Relaxed structures from a DFT study of these cases:
- the reaction Ti* + Hdmae(g) → Ti(dmae)* + H* (on O) (dmae = 2-dimethylaminoethoxide) at a top Ti atom (originally bonded to 5 O) on bare anatase TiO2(101)
- a top Ti atom (originally bonded to 5 O) carrying 1 dmae (the surface has 1 H on its O atoms; dmae = 2-dimethylaminoethoxide) on bare anatase TiO2(101)

They can include metastable forms and reference structures, such as a clean host or a free molecule. Learned potentials proposed many of the starting structures, and made any amorphous part.

A slab (C4H11NO129Ti64), relaxed in r2SCAN+rVV10 with the first 48 atoms held:
209
Lattice="12.7285 0 0 -3.7716 12.1569 0 0 0 32.5" pbc="T T F"
O 11.499 0.903 6
O 6.255 2.423 6
O 1.01 3.942 6
O 8.494 5.462 6
O 3.249 6.982 6
O -1.995 8.501 6
O 5.488 10.021 6
O 0.244 11.54 6
O 8.688 0.63 6.66
O 3.443 2.15 6.66
O 10.927 3.67 6.66
O 5.682 5.189 6.66
O 0.438 6.709 6.66
O 7.922 8.229 6.66
O 2.677 9.748 6.66
O -2.568 11.268 6.66
Ti 2.732 0.33 6.878
Ti 10.216 1.849 6.878
Ti 4.971 3.369 6.878
Ti -0.273 4.889 6.878
Ti 7.211 6.408 6.878
Ti 1.966 7.928 6.878
Ti 9.45 9.448 6.878
Ti 4.205 10.967 6.878
Ti 12.449 0.203 7.408
O 1.151 1.494 7.402
Ti 7.205 1.722 7.408
O 8.635 3.014 7.402
Ti 1.96 3.242 7.408
O 3.39 4.533 7.402
Ti 9.444 4.762 7.408
O -1.854 6.053 7.402
Ti 4.199 6.281 7.408
O 5.63 7.573 7.402
Ti -1.045 7.801 7.408
O 0.385 9.092 7.402
Ti 6.439 9.32 7.408
O 7.869 10.612 7.402
Ti 1.194 10.84 7.408
O 2.624 12.132 7.402
O 10.98 1.286 8.378
O 5.735 2.806 8.378
O 0.491 4.326 8.378
O 7.974 5.845 8.378
O 2.73 7.365 8.378
O -2.515 8.884 8.378
O 4.969 10.404 8.378
O -0.276 11.924 8.378
O 7.548 1.467 9.448
O 2.3 2.99 9.449
O 9.792 4.512 9.448
O 4.541 6.033 9.448
O 6.78 9.069 9.449
O -3.708 12.11 9.447
O -0.696 7.545 9.468
O 1.541 10.582 9.459
Ti 11.386 0.987 10.321
Ti 6.133 2.504 10.321
Ti 0.894 4.032 10.321
Ti 8.385 5.556 10.321
Ti 3.118 7.074 10.305
Ti -2.078 8.566 10.316
Ti 5.372 10.105 10.322
Ti 0.137 11.611 10.318
O 4.699 1.221 10.381
O -0.546 2.747 10.379
O 6.938 4.266 10.376
O 1.694 5.785 10.388
O 9.182 7.304 10.383
O 3.931 8.821 10.383
O -1.308 10.338 10.383
O 6.168 11.865 10.377
O 2.374 0.591 10.926
O 9.856 2.115 10.931
O 4.612 3.632 10.918
O -0.629 5.152 10.945
O 6.856 6.673 10.928
O 1.611 8.19 10.946
O 9.09 9.714 10.92
O 3.847 11.229 10.941
Ti 8.43 0.823 10.983
Ti 3.18 2.33 10.983
Ti 10.668 3.86 10.984
Ti 5.437 5.373 10.971
Ti 7.675 8.43 10.984
Ti 2.425 9.937 11.021
Ti -2.827 11.449 10.982
Ti 0.189 6.89 11.069
O 12.236 0.356 11.842
O 6.992 1.879 11.843
O 1.752 3.405 11.846
O 9.238 4.916 11.841
O 3.977 6.438 11.843
O 6.226 9.476 11.844
O -1.256 7.957 11.86
O 0.985 10.99 11.85
O 3.524 2.101 12.945
O 5.748 5.129 12.938
O -2.494 11.207 12.946
O 8.768 0.574 12.952
O 11.011 3.611 12.958
O 0.528 6.652 13.006
O 8.001 8.182 12.952
O 2.76 9.678 12.987
Ti 4.272 6.217 13.74
Ti 12.578 0.109 13.805
Ti 7.32 1.616 13.809
Ti 2.078 3.162 13.8
Ti 9.588 4.683 13.807
Ti -0.866 7.675 13.823
Ti 6.558 9.224 13.805
Ti 1.331 10.723 13.806
O 5.902 0.332 13.864
O 0.651 1.863 13.862
O 8.144 3.376 13.86
O 2.898 4.9 13.91
O 10.391 6.415 13.872
O 5.124 7.94 13.872
O -0.102 9.447 13.88
O 7.375 10.972 13.872
O 11.063 1.224 14.426
O 5.822 2.742 14.427
Ti 6.647 4.489 14.421
O 8.062 5.789 14.381
O -2.437 8.826 14.416
O 5.054 10.345 14.424
O -0.198 11.859 14.398
Ti 4.365 1.446 14.459
Ti -0.87 2.981 14.481
O 0.576 4.259 14.453
O 2.82 7.3 14.487
Ti 8.874 7.555 14.465
Ti -1.637 10.567 14.464
Ti 5.852 12.1 14.468
Ti 3.628 9.059 14.572
Ti 1.396 5.992 14.698
O 8.202 0.972 15.346
O 2.954 2.485 15.335
O 5.212 5.567 15.317
O -3.043 11.621 15.338
O 10.452 4.032 15.353
O -0.068 7.065 15.397
O 7.428 8.556 15.351
O 2.182 10.105 15.368
O 4.753 1.155 16.404
O -0.49 2.685 16.438
O 7.036 4.279 16.397
O 9.247 7.235 16.415
O -1.242 10.285 16.413
O 6.241 11.808 16.418
O 1.719 5.723 16.538
O 4.039 8.84 16.493
Ti 5.392 5.38 17.174
Ti 3.275 2.276 17.35
O 9.313 2.505 17.343
O 4.077 4.015 17.342
Ti 8.517 0.704 17.381
O 1.86 0.954 17.378
Ti 10.802 3.785 17.396
O -1.153 5.504 17.444
Ti 0.343 6.781 17.433
Ti 7.768 8.325 17.369
O 1.101 8.558 17.422
Ti 2.525 9.841 17.372
O 8.579 10.083 17.36
Ti -2.707 11.361 17.374
O 3.332 11.615 17.402
O 6.37 7.009 17.48
Ti 7.829 3.626 17.825
Ti 5.507 0.609 17.905
Ti 0.281 2.105 17.931
O 4.012 6.46 17.913
Ti 10.023 6.709 17.917
Ti -0.484 9.715 17.911
Ti 7.015 11.247 17.908
O 7.059 1.838 18.128
O -1.207 7.912 18.14
Ti 4.769 8.215 18.106
O 1.029 10.962 18.132
O 12.308 0.291 18.162
O 1.794 3.302 18.171
O 9.255 4.863 18.168
O 6.321 9.428 18.17
Ti 2.569 5.101 18.335
O 9.488 0.034 18.793
O 4.272 1.625 18.78
O 11.705 3.046 18.808
O 6.32 4.429 18.822
O 8.744 7.661 18.795
O 3.403 9.198 18.831
O -1.772 10.663 18.792
O 1.171 6.157 18.915
H 5.665 3.837 19.222
O 3.371 4.957 19.95
H 6.181 5.993 20.305
H 7.105 7.485 20.419
N 5.026 7.759 20.433
H 2.928 7.607 20.504
H 6.063 9.586 20.615
C 6.218 6.967 20.78
H 4.312 9.704 20.858
C 3.781 7.174 21.029
C 5.193 9.096 21.048
C 3.622 5.659 21.131
H 4.491 5.212 21.626
H 2.764 5.515 21.802
H 6.295 6.848 21.869
H 3.733 7.518 22.073
H 5.344 8.989 22.129

A slab (C4H11NO129Ti64), relaxed in r2SCAN+rVV10 with the first 48 atoms held:
209
Lattice="12.7285 0 0 -3.7716 12.1569 0 0 0 32.5" pbc="T T F"
O 11.499 0.903 6
O 6.255 2.423 6
O 1.01 3.942 6
O 8.494 5.462 6
O 3.249 6.982 6
O -1.995 8.501 6
O 5.488 10.021 6
O 0.244 11.54 6
O 8.688 0.63 6.66
O 3.443 2.15 6.66
O 10.927 3.67 6.66
O 5.682 5.189 6.66
O 0.438 6.709 6.66
O 7.922 8.229 6.66
O 2.677 9.748 6.66
O -2.568 11.268 6.66
Ti 2.732 0.33 6.878
Ti 10.216 1.849 6.878
Ti 4.971 3.369 6.878
Ti -0.273 4.889 6.878
Ti 7.211 6.408 6.878
Ti 1.966 7.928 6.878
Ti 9.45 9.448 6.878
Ti 4.205 10.967 6.878
Ti 12.449 0.203 7.408
O 1.151 1.494 7.402
Ti 7.205 1.722 7.408
O 8.635 3.014 7.402
Ti 1.96 3.242 7.408
O 3.39 4.533 7.402
Ti 9.444 4.762 7.408
O -1.854 6.053 7.402
Ti 4.199 6.281 7.408
O 5.63 7.573 7.402
Ti -1.045 7.801 7.408
O 0.385 9.092 7.402
Ti 6.439 9.32 7.408
O 7.869 10.612 7.402
Ti 1.194 10.84 7.408
O 2.624 12.132 7.402
O 10.98 1.286 8.378
O 5.735 2.806 8.378
O 0.491 4.326 8.378
O 7.974 5.845 8.378
O 2.73 7.365 8.378
O -2.515 8.884 8.378
O 4.969 10.404 8.378
O -0.276 11.924 8.378
O 7.548 1.465 9.447
O 2.302 2.991 9.449
O 9.789 4.511 9.449
O 4.538 6.029 9.449
O 6.781 9.072 9.449
O -3.71 12.108 9.447
O -0.696 7.547 9.459
O 1.542 10.582 9.468
Ti 11.385 0.986 10.321
Ti 6.132 2.501 10.321
Ti 0.896 4.029 10.322
Ti 8.382 5.554 10.321
Ti 3.122 7.08 10.305
Ti -2.095 8.583 10.318
Ti 5.368 10.106 10.32
Ti 0.158 11.601 10.316
O 4.7 1.22 10.383
O -0.549 2.748 10.377
O 6.936 4.264 10.376
O 1.694 5.786 10.383
O 9.181 7.305 10.381
O 3.932 8.822 10.387
O -1.307 10.34 10.382
O 6.17 11.863 10.379
O 2.371 0.594 10.919
O 9.856 2.114 10.931
O 4.613 3.629 10.928
O -0.63 5.153 10.941
O 6.853 6.674 10.917
O 1.611 8.19 10.945
O 9.094 9.712 10.926
O 3.848 11.228 10.945
Ti 8.429 0.823 10.983
Ti 3.178 2.325 10.985
Ti 10.668 3.86 10.984
Ti 5.434 5.37 10.971
Ti 0.183 6.894 11.02
Ti 7.67 8.426 10.982
Ti -2.818 11.462 10.982
Ti 2.43 9.933 11.068
O 12.24 0.362 11.841
O 6.997 1.875 11.841
O 1.749 3.4 11.845
O 9.232 4.92 11.844
O 3.985 6.449 11.843
O 6.222 9.473 11.846
O -1.25 7.957 11.851
O 0.983 10.996 11.86
O 5.76 5.145 12.938
O 7.991 8.165 12.946
O -2.488 11.215 12.946
O 8.769 0.568 12.958
O 3.511 2.088 12.951
O 11.004 3.61 12.952
O 0.53 6.65 12.987
O 2.758 9.679 13.006
Ti 4.283 6.232 13.739
Ti 12.577 0.108 13.805
Ti 7.323 1.609 13.807
Ti 2.088 3.158 13.805
Ti 9.58 4.685 13.809
Ti -0.893 7.706 13.806
Ti 6.551 9.232 13.8
Ti 1.368 10.707 13.823
O 5.907 0.329 13.871
O 0.661 1.86 13.871
O 8.144 3.375 13.86
O 2.89 4.909 13.872
O 10.387 6.419 13.864
O 5.134 7.935 13.911
O -0.098 9.452 13.88
O 7.368 10.98 13.862
O 11.064 1.226 14.426
O 5.814 2.739 14.38
O 0.572 4.262 14.424
Ti 6.637 4.475 14.421
O 8.061 5.781 14.428
O -2.43 8.83 14.398
O -0.197 11.867 14.416
Ti 4.368 1.441 14.465
Ti -0.867 2.979 14.468
O 2.818 7.298 14.487
Ti 8.868 7.557 14.459
O 5.058 10.342 14.453
Ti -1.622 10.587 14.464
Ti 5.85 12.102 14.48
Ti 1.378 6.006 14.572
Ti 3.645 9.046 14.697
O 10.456 4.033 15.346
O 5.183 5.527 15.317
O 7.457 8.597 15.336
O -3.046 11.618 15.338
O 8.2 0.977 15.353
O 2.984 2.525 15.35
O -0.049 7.076 15.367
O 2.187 10.127 15.397
O 4.785 1.179 16.414
O -0.474 2.695 16.418
O 6.952 4.166 16.397
O 9.261 7.274 16.404
O -1.236 10.292 16.413
O 6.245 11.827 16.438
O 1.708 5.678 16.493
O 3.998 8.817 16.538
Ti 5.415 5.411 17.173
O 9.322 2.518 17.343
O 6.327 7.071 17.341
Ti 7.751 8.352 17.35
Ti 8.541 0.715 17.397
O 1.867 0.972 17.359
Ti 3.305 2.269 17.368
Ti 10.805 3.811 17.381
O -1.152 5.531 17.402
Ti 0.304 6.827 17.372
O 1.106 8.567 17.422
Ti 2.58 9.818 17.434
O 8.594 10.095 17.379
Ti -2.697 11.375 17.374
O 3.356 11.625 17.445
O 4.148 3.993 17.48
Ti 7.812 3.602 17.825
Ti 5.517 0.593 17.917
Ti 0.291 2.122 17.908
O 3.974 6.408 17.913
Ti 10.005 6.714 17.905
Ti -0.467 9.738 17.911
Ti 7.028 11.262 17.931
O 9.291 4.868 18.128
Ti 2.521 5.165 18.106
O -1.211 7.923 18.133
O 1.041 10.963 18.14
O 12.324 0.313 18.162
O 7.053 1.874 18.169
O 1.823 3.323 18.17
O 6.333 9.462 18.171
Ti 4.843 8.189 18.335
O 9.514 0.072 18.808
O 4.23 1.533 18.795
O 11.734 3.083 18.792
O 6.598 4.806 18.822
O 1.178 6.178 18.83
O 8.668 7.593 18.78
O -1.754 10.687 18.792
O 3.42 9.211 18.916
H 6.969 5.607 19.221
O 5.218 7.466 19.951
H 5.063 4.477 20.304
H 3.912 3.151 20.417
N 3.033 5.055 20.432
H 2.556 7.103 20.502
H 1.597 3.522 20.615
C 4.143 4.152 20.779
H 0.964 5.158 20.857
C 1.806 4.498 21.047
C 3.222 6.418 21.028
C 4.621 7.019 21.131
H 5.306 6.321 21.627
H 4.504 7.88 21.802
H 4.28 4.113 21.868
H 1.953 4.387 22.128
H 2.879 6.362 22.071

A slab (C4H11NO129Ti64), relaxed in r2SCAN+rVV10 with the first 48 atoms held:
209
Lattice="12.7285 0 0 -3.7716 12.1569 0 0 0 32.5" pbc="T T F"
O 11.499 0.903 6
O 6.255 2.423 6
O 1.01 3.942 6
O 8.494 5.462 6
O 3.249 6.982 6
O -1.995 8.501 6
O 5.488 10.021 6
O 0.244 11.54 6
O 8.688 0.63 6.66
O 3.443 2.15 6.66
O 10.927 3.67 6.66
O 5.682 5.189 6.66
O 0.438 6.709 6.66
O 7.922 8.229 6.66
O 2.677 9.748 6.66
O -2.568 11.268 6.66
Ti 2.732 0.33 6.878
Ti 10.216 1.849 6.878
Ti 4.971 3.369 6.878
Ti -0.273 4.889 6.878
Ti 7.211 6.408 6.878
Ti 1.966 7.928 6.878
Ti 9.45 9.448 6.878
Ti 4.205 10.967 6.878
Ti 12.449 0.203 7.408
O 1.151 1.494 7.402
Ti 7.205 1.722 7.408
O 8.635 3.014 7.402
Ti 1.96 3.242 7.408
O 3.39 4.533 7.402
Ti 9.444 4.762 7.408
O -1.854 6.053 7.402
Ti 4.199 6.281 7.408
O 5.63 7.573 7.402
Ti -1.045 7.801 7.408
O 0.385 9.092 7.402
Ti 6.439 9.32 7.408
O 7.869 10.612 7.402
Ti 1.194 10.84 7.408
O 2.624 12.132 7.402
O 10.98 1.286 8.378
O 5.735 2.806 8.378
O 0.491 4.326 8.378
O 7.974 5.845 8.378
O 2.73 7.365 8.378
O -2.515 8.884 8.378
O 4.969 10.404 8.378
O -0.276 11.924 8.378
O 2.301 2.99 9.446
O 9.788 4.508 9.449
O 4.537 6.028 9.45
O -0.698 7.549 9.449
O 6.779 9.072 9.45
O -3.709 12.11 9.447
O 7.552 1.465 9.46
O 1.546 10.584 9.466
Ti 11.383 0.99 10.32
Ti 6.15 2.495 10.319
Ti 0.895 4.027 10.32
Ti 8.376 5.544 10.321
Ti 3.133 7.067 10.321
Ti -2.109 8.589 10.321
Ti 5.371 10.112 10.319
Ti 0.148 11.613 10.305
O 4.703 1.219 10.382
O -0.55 2.749 10.377
O 6.937 4.26 10.382
O 1.692 5.786 10.38
O 9.176 7.304 10.38
O 3.931 8.826 10.382
O -1.306 10.342 10.382
O 6.171 11.863 10.383
O 2.374 0.594 10.918
O 9.858 2.113 10.941
O 4.612 3.63 10.922
O -0.632 5.154 10.937
O 6.849 6.671 10.918
O 1.61 8.192 10.945
O 9.092 9.713 10.923
O 3.85 11.229 10.949
Ti 8.437 0.819 11.023
Ti 3.185 2.336 10.983
Ti 10.667 3.863 10.99
Ti 5.422 5.371 10.985
Ti 0.178 6.901 10.989
Ti 7.666 8.416 10.981
Ti 2.439 9.925 11.043
Ti -2.819 11.464 10.983
O 12.237 0.362 11.841
O 1.747 3.396 11.839
O 9.229 4.915 11.843
O 3.992 6.451 11.848
O -1.255 7.956 11.842
O 6.217 9.476 11.849
O 6.994 1.871 11.852
O 0.986 10.993 11.854
O 3.517 2.093 12.946
O 5.754 5.136 12.944
O 7.987 8.172 12.937
O -2.495 11.216 12.944
O 8.774 0.563 12.989
O 11.002 3.611 12.959
O 0.524 6.659 12.961
O 2.77 9.689 13.012
Ti 12.57 0.119 13.801
Ti 7.345 1.607 13.809
Ti 2.083 3.151 13.803
Ti 9.561 4.663 13.811
Ti 4.313 6.192 13.804
Ti -0.918 7.713 13.81
Ti 6.554 9.253 13.791
Ti 1.339 10.734 13.763
O 5.905 0.327 13.88
O 0.652 1.864 13.866
O 8.14 3.368 13.867
O 2.885 4.908 13.857
O 10.382 6.412 13.855
O 5.13 7.946 13.919
O -0.104 9.456 13.865
O 7.367 10.984 13.875
O 11.065 1.231 14.433
O 5.811 2.74 14.404
O 0.569 4.267 14.42
O 8.05 5.782 14.4
Ti 8.863 7.533 14.442
O -2.433 8.826 14.389
O -0.201 11.867 14.401
Ti 4.371 1.457 14.468
Ti -0.873 2.99 14.484
Ti 6.607 4.484 14.459
Ti 1.363 6.023 14.488
O 2.818 7.301 14.478
O 5.063 10.343 14.492
Ti -1.625 10.59 14.46
Ti 5.866 12.101 14.58
Ti 3.66 9.027 14.652
O 2.963 2.508 15.335
O 5.192 5.524 15.331
O 7.463 8.596 15.323
O -3.051 11.62 15.336
O 8.192 0.988 15.368
O 10.438 4.025 15.355
O -0.054 7.064 15.355
O 2.147 10.111 15.384
O 4.757 1.169 16.418
O -0.482 2.705 16.431
O 7.001 4.211 16.404
O 1.727 5.707 16.433
O 9.249 7.255 16.383
O -1.253 10.283 16.402
O 6.272 11.878 16.501
O 3.946 8.834 16.566
Ti 2.483 9.883 17.244
O 1.851 0.984 17.347
O 6.294 7.069 17.349
Ti 7.749 8.387 17.294
Ti 8.537 0.735 17.383
Ti 3.29 2.254 17.379
O 9.336 2.496 17.416
Ti 10.763 3.78 17.398
O 4.086 3.998 17.363
Ti 5.506 5.298 17.35
O -1.158 5.53 17.404
Ti 0.27 6.816 17.397
O 1.071 8.566 17.395
O 8.589 10.105 17.406
Ti -2.725 11.393 17.356
O 3.309 11.611 17.389
Ti 5.52 0.615 17.92
Ti 0.284 2.141 17.925
Ti 7.744 3.656 17.912
Ti 2.504 5.157 17.928
Ti 9.974 6.701 17.898
Ti -0.495 9.734 17.905
O 6.291 9.476 18.02
O 7.032 1.843 18.143
O 9.279 4.879 18.141
O 4.022 6.35 18.141
Ti 7.005 11.249 18.112
O 12.33 0.325 18.194
O 1.813 3.339 18.18
O -1.216 7.913 18.156
O 1.03 10.948 18.152
Ti 4.89 8.099 18.274
O 8.673 7.646 18.746
O 9.377 0.042 18.837
O 4.222 1.556 18.798
O 11.718 3.077 18.812
O 6.461 4.619 18.774
O 1.233 6.129 18.81
O -1.754 10.717 18.778
O 3.34 9.191 18.911
H 2.993 9.132 19.803
O 5.456 7.964 19.965
H 8.893 9.405 20.17
N 7.356 10.85 20.435
H -3.286 11.043 20.493
H 11.732 0.71 20.594
H 7.353 8.155 20.66
C 8.69 10.302 20.749
H 5.326 10.393 20.697
C 6.345 8.495 20.908
H 10.036 0.416 20.987
C 11.044 0.023 21.081
C 6.284 10.021 21.066
H 8.762 10.077 21.822
H 6.079 8.055 21.875
H 6.329 10.234 22.144
H 7.539 12.092 22.142

A slab (C4H11NO129Ti64), relaxed in r2SCAN+rVV10 with the first 48 atoms held:
209
Lattice="12.7285 0 0 -3.7716 12.1569 0 0 0 32.5" pbc="T T F"
O 11.499 0.903 6
O 6.255 2.423 6
O 1.01 3.942 6
O 8.494 5.462 6
O 3.249 6.982 6
O -1.995 8.501 6
O 5.488 10.021 6
O 0.244 11.54 6
O 8.688 0.63 6.66
O 3.443 2.15 6.66
O 10.927 3.67 6.66
O 5.682 5.189 6.66
O 0.438 6.709 6.66
O 7.922 8.229 6.66
O 2.677 9.748 6.66
O -2.568 11.268 6.66
Ti 2.732 0.33 6.878
Ti 10.216 1.849 6.878
Ti 4.971 3.369 6.878
Ti -0.273 4.889 6.878
Ti 7.211 6.408 6.878
Ti 1.966 7.928 6.878
Ti 9.45 9.448 6.878
Ti 4.205 10.967 6.878
Ti 12.449 0.203 7.408
O 1.151 1.494 7.402
Ti 7.205 1.722 7.408
O 8.635 3.014 7.402
Ti 1.96 3.242 7.408
O 3.39 4.533 7.402
Ti 9.444 4.762 7.408
O -1.854 6.053 7.402
Ti 4.199 6.281 7.408
O 5.63 7.573 7.402
Ti -1.045 7.801 7.408
O 0.385 9.092 7.402
Ti 6.439 9.32 7.408
O 7.869 10.612 7.402
Ti 1.194 10.84 7.408
O 2.624 12.132 7.402
O 10.98 1.286 8.378
O 5.735 2.806 8.378
O 0.491 4.326 8.378
O 7.974 5.845 8.378
O 2.73 7.365 8.378
O -2.515 8.884 8.378
O 4.969 10.404 8.378
O -0.276 11.924 8.378
O 2.302 2.991 9.445
O 9.788 4.506 9.448
O 4.54 6.031 9.446
O 7.554 1.463 9.463
O -0.7 7.549 9.45
O 6.778 9.07 9.451
O 1.543 10.585 9.462
O -3.708 12.112 9.45
Ti 11.385 0.989 10.322
Ti 6.156 2.494 10.304
Ti 0.895 4.028 10.32
Ti 8.377 5.547 10.321
Ti 3.131 7.068 10.319
Ti -2.108 8.59 10.322
Ti 5.368 10.104 10.32
Ti 0.146 11.617 10.32
O 4.706 1.222 10.382
O -0.548 2.745 10.378
O 6.94 4.259 10.381
O 1.688 5.788 10.376
O 9.177 7.306 10.38
O 3.931 8.824 10.384
O -1.308 10.345 10.383
O 6.169 11.862 10.382
O 2.375 0.596 10.922
O 9.858 2.111 10.943
O 4.613 3.632 10.915
O -0.633 5.152 10.938
O 6.852 6.671 10.923
O 1.608 8.192 10.942
O 9.092 9.714 10.92
O 3.849 11.227 10.95
Ti 8.449 0.805 11.038
Ti 3.189 2.34 10.981
Ti 10.668 3.86 10.987
Ti 5.421 5.371 10.98
Ti 0.176 6.9 10.992
Ti 7.667 8.418 10.985
Ti 2.424 9.933 11.028
Ti -2.819 11.464 10.987
O 12.227 0.353 11.848
O 1.751 3.4 11.838
O 9.238 4.919 11.84
O 3.984 6.439 11.84
O -1.255 7.961 11.844
O 6.224 9.485 11.85
O 6.998 1.876 11.85
O 0.99 10.997 11.855
O 3.52 2.096 12.944
O 5.751 5.136 12.938
O 7.996 8.184 12.943
O -2.495 11.215 12.947
O 8.773 0.557 13.006
O 11.001 3.6 12.959
O 0.517 6.656 12.961
O 2.767 9.684 12.995
Ti 12.571 0.119 13.807
Ti 7.347 1.617 13.759
Ti 2.085 3.153 13.802
Ti 9.568 4.671 13.807
Ti 4.313 6.194 13.798
Ti -0.915 7.718 13.813
Ti 6.539 9.228 13.797
Ti 1.349 10.738 13.815
O 5.915 0.337 13.879
O 0.644 1.864 13.858
O 8.142 3.375 13.858
O 2.888 4.901 13.865
O 10.386 6.418 13.859
O 5.126 7.941 13.879
O -0.098 9.458 13.873
O 7.363 10.98 13.914
O 5.812 2.75 14.399
O 0.569 4.268 14.416
Ti 6.612 4.49 14.449
O 8.055 5.788 14.384
O 2.809 7.3 14.441
O -2.431 8.831 14.402
O -0.19 11.869 14.403
O 11.068 1.22 14.483
Ti 4.38 1.467 14.465
Ti -0.873 2.988 14.485
Ti 1.361 6.022 14.488
Ti 8.863 7.538 14.451
O 5.053 10.331 14.488
Ti -1.62 10.592 14.461
Ti 3.615 9.044 14.589
Ti 5.893 12.062 14.638
O 2.96 2.502 15.332
O 5.2 5.545 15.33
O 7.436 8.564 15.33
O -3.034 11.632 15.335
O 8.186 1.029 15.372
O 10.444 4.035 15.351
O -0.048 7.069 15.357
O 2.193 10.114 15.378
O 4.765 1.175 16.416
O -0.454 2.745 16.432
O 7.019 4.239 16.383
O 1.746 5.731 16.435
O 9.244 7.254 16.393
O -1.239 10.298 16.407
O 3.958 8.724 16.515
O 6.156 11.829 16.557
Ti 8.495 0.783 17.24
O 4.078 4.017 17.337
Ti 5.509 5.298 17.34
Ti 7.714 8.341 17.315
O 1.873 0.991 17.362
Ti 3.302 2.264 17.378
O 9.34 2.519 17.376
Ti 10.775 3.8 17.392
O -1.152 5.541 17.408
Ti 0.281 6.831 17.402
O 6.325 7.03 17.413
O 1.091 8.572 17.418
Ti 2.542 9.85 17.398
O 8.559 10.123 17.379
Ti -2.711 11.402 17.356
O 3.335 11.62 17.407
Ti 5.525 0.616 17.916
Ti 0.299 2.163 17.926
Ti 7.762 3.666 17.883
Ti 2.513 5.173 17.932
Ti 9.984 6.72 17.909
Ti -0.485 9.749 17.915
O 6.246 9.421 18.022
O 12.337 0.356 18.13
O 7.046 1.853 18.116
O -1.207 7.925 18.145
Ti 4.772 8.204 18.128
O 1.035 10.964 18.146
O 1.827 3.353 18.188
O 9.284 4.889 18.154
O 4.042 6.359 18.192
Ti 7.147 11.189 18.226
O 4.25 1.583 18.795
O 11.708 3.071 18.808
O 6.436 4.547 18.753
O 1.232 6.129 18.815
O 8.683 7.661 18.76
O -1.776 10.702 18.777
O 9.418 0.233 18.891
O 3.441 9.232 18.857
H 9.572 0.768 19.674
O 7.316 10.792 19.984
H 6.703 6.318 20.195
H 5.02 5.837 20.449
H 5.327 10.511 20.437
N 5.371 7.918 20.502
H 7.395 8.459 20.51
C 5.798 6.53 20.757
C 6.32 10.275 20.838
H 3.352 7.517 20.942
C 6.48 8.766 21.016
H 3.831 9.189 21.211
C 4.157 8.156 21.305
H 5.996 6.392 21.828
H 6.419 10.778 21.805
H 6.598 8.529 22.083
H 4.359 7.924 22.358
